Computed values

1. AgLaSrS2Te [#63], S(i)^{×}, 36-atom supercell, referenced to the pure elements: HSE E_form 0.41 eV
2. In4AuIrSr2 [#38], Au(Ir)^{×}, 32-atom host supercell: HSE DOS within ~0.4 eV of EF 0.379 states/eV per atom